DFT results

Ga$_5$Al$_3$Sb$_4$As$_4$ in Amm2 by r2SCAN meta-GGA => electron band mass 0.07 m0
FrAsN$_2$ in Fd$\bar{3}$m by HSE06 hybrid DFT => electron band mass 0.20 m0